First-principles data

Compound, Case, Method, Remark, Stable charge state across the 4H-SiC band gap [e]
P on Si's site near the interface of nitrided SiO2 on the polar faces of 4H-SiC, "5.8 Å into the 4H-SiC from interface 1, the Si face, (0001), of 4H-SiC against nitrided SiO2", DFT-r2SCAN, one site in one model; shallow levels aren't counted, 1